Computed values

Crystal; System; Functional; Remark; Result
bare α-quartz SiO2(0001), closed by siloxane bridges; reaction SiMe3(NMe2) → SiMe3* + NMe2* (dissociative adsorption), 1.44 nm² supercell; rev-vdW-DF2//r2SCAN+rVV10; not checked against measurements; binding energy before reaction (negative if bound) -0.45 eV
adsorbate-free Si(001)-(2×1); reaction NH3(g) → NH2* + H* (dissociative adsorption) at the two atoms of one dimer (bare Si and bare Si), 2.36 nm² supercell; r2SCAN+rVV10; not checked against measurements; "binding energy before reaction (negative if bound) -1.66 eV; product energy referenced to the separated reactants -2.37 eV"